Simulation summary

Task: estimate the r2SCAN+rVV10 result for the zinc beryllium rhenium nitride ZnBe3ReN5 in P21.
Answer: calculated least direct gap 1.96 eV